{"formula": "ordered PbSnAs0.5Sb1.5", "sg": "C2/m", "xc": "LDA", "near-Fermi-level density of states (DOS, window half-width ≈ 0.2 eV) [states/eV per atom]": 0.612}
{"formula": "Co3Ge2S2", "sg": "R-3m", "case": "+4.5% shear strain between [0001] and [1-100]", "xc": "PBEsol", "near-Fermi-level density of states (DOS, window half-width ≈ 0.2 eV) [states/eV per atom]": 0.639, "spin polarisation of the electronic states near the Fermi level [%]": 12.32, "max. atomic spin moment ms [Bohr magnetons]": 0.141, "strain-induced change in total energy [meV/atom]": 6.403, "shearing stress (τ) [GPa]": 3.399}
{"formula": "InPd4Au", "sg": "Cmmm", "xc": "LDA (VWN)", "near-Fermi-level density of states (DOS, window half-width ≈ 0.2 eV) [states/eV per atom]": 0.449}
{"formula": "Ta2Ti2N3", "sg": "I4/mmm", "xc": "LDA", "near-Fermi-level density of states (DOS, window half-width ≈ 0.2 eV) [states/eV per atom]": 0.513}
{"formula": "V2Ti2CN3", "sg": "Cmmm", "xc": "PBEsol", "near-Fermi-level density of states (DOS, window half-width ≈ 0.2 eV) [states/eV per atom]": 0.520}
{"formula": "Al3Ga2PdLi3", "sg": "P-62m", "xc": "HSE06", "remark": "doubtful", "near-Fermi-level density of states (DOS, window half-width ≈ 0.2 eV) [states/eV per atom]": 0.247}
{"formula": "PrAg3Sb2", "sg": "P-3m1", "xc": "r2SCAN", "near-Fermi-level density of states (DOS, window half-width ≈ 0.2 eV) [states/eV per atom]": 0.686, "spin polarisation of the electronic states near the Fermi level [%]": 75.19, "max. atomic spin moment ms [Bohr magnetons]": 2.127}
{"formula": "SnHg3S4", "sg": "Pm-3m", "xc": "TASK", "near-Fermi-level density of states (DOS, window half-width ≈ 0.2 eV) [states/eV per atom]": 0.158}
{"formula": "Ga6FeGe2", "sg": "P-62m", "xc": "r2SCAN", "near-Fermi-level density of states (DOS, window half-width ≈ 0.2 eV) [states/eV per atom]": 0.308}
{"formula": "Ag2InSbSe4", "sg": "I-4m2", "case": "+1% biaxial strain in the (001) plane", "xc": "MS-B86bl", "near-Fermi-level density of states (DOS, window half-width ≈ 0.2 eV) [states/eV per atom]": 0.257}
{"formula": "LiBi", "sg": "P63/mmc", "xc": "PBEsol", "remark": "doubtful", "near-Fermi-level density of states (DOS, window half-width ≈ 0.2 eV) [states/eV per atom]": 0.381}
{"formula": "AlCuV", "sg": "P4/nmm", "case": "-1.5% biaxial strain in the (100) plane", "xc": "HSE06", "near-Fermi-level density of states (DOS, window half-width ≈ 0.2 eV) [states/eV per atom]": 0.334}
{"formula": "Sn2Au3Ni3", "sg": "Pm", "case": "+0.8% biaxial strain in the (001) plane", "xc": "rSCAN", "near-Fermi-level density of states (DOS, window half-width ≈ 0.2 eV) [states/eV per atom]": 0.500}
{"formula": "Mn3CP", "sg": "Cmcm", "xc": "PBEsol", "near-Fermi-level density of states (DOS, window half-width ≈ 0.2 eV) [states/eV per atom]": 0.574, "spin polarisation of the electronic states near the Fermi level [%]": -15.64, "max. atomic spin moment ms [Bohr magnetons]": 1.875}
{"formula": "Ir6ZrHfB", "sg": "F-43m", "xc": "rSCAN", "near-Fermi-level density of states (DOS, window half-width ≈ 0.2 eV) [states/eV per atom]": 0.372}
{"formula": "Sb2Te3", "sg": "R-3m", "case": "+1.5% biaxial strain in the (10-10) plane, other dimensions held", "xc": "r2SCAN+D3(BJ)", "near-Fermi-level density of states (DOS, window half-width ≈ 0.2 eV) [states/eV per atom]": 0.271, "strain-induced change in total energy [meV/atom]": 3.333, "mean in-plane stress (negative in compression) [GPa]": 1.129}
{"formula": "W5Mo4Fe", "sg": "P4/mmm", "case": "on the lattice of Nb5Mo4Fe", "xc": "MS-PBEl", "near-Fermi-level density of states (DOS, window half-width ≈ 0.2 eV) [states/eV per atom]": 0.492, "spin polarisation of the electronic states near the Fermi level [%]": -6.21, "max. atomic spin moment ms [Bohr magnetons]": 2.160}
{"formula": "MoSrO3", "sg": "Imma", "case": "+1.5% uniaxial strain along [001]", "xc": "r2SCAN", "remark": "doubtful", "near-Fermi-level density of states (DOS, window half-width ≈ 0.2 eV) [states/eV per atom]": 0.408}
{"formula": "GaHf4GeSi2", "sg": "P-6m2", "xc": "WC", "near-Fermi-level density of states (DOS, window half-width ≈ 0.2 eV) [states/eV per atom]": 0.443}
{"formula": "Fe3Rh", "sg": "Pmmn", "xc": "HSEsol", "remark": "doubtful: it relaxed to a cell whose proportions differ from the given one's by over 8%", "near-Fermi-level density of states (DOS, window half-width ≈ 0.2 eV) [states/eV per atom]": 0.492, "spin polarisation of the electronic states near the Fermi level [%]": -59.39, "max. atomic spin moment ms [Bohr magnetons]": 3.345}
{"formula": "CaPtGa6", "sg": "P4/mmm", "case": "-0.5% biaxial strain in the (001) plane", "xc": "r2SCAN", "near-Fermi-level density of states (DOS, window half-width ≈ 0.2 eV) [states/eV per atom]": 0.270}
{"formula": "W2Ru3Ni", "sg": "Cm", "case": "+2.4% biaxial strain in the (100) plane, other dimensions held", "xc": "r2SCAN+SOC", "near-Fermi-level density of states (DOS, window half-width ≈ 0.2 eV) [states/eV per atom]": 1.069}
{"formula": "Pd3Al5", "sg": "Pmmm", "case": "on the lattice of Ag3Al5", "xc": "LDA", "near-Fermi-level density of states (DOS, window half-width ≈ 0.2 eV) [states/eV per atom]": 0.397}
{"formula": "rutile VO2", "sg": "P42/mnm", "xc": "r2SCAN+SOC", "near-Fermi-level density of states (DOS, window half-width ≈ 0.2 eV) [states/eV per atom]": 0.461, "max. atomic spin moment ms [Bohr magnetons]": 1.112, "maximum absolute site-resolved orbital moment m_orb [Bohr magnetons]": 0.022}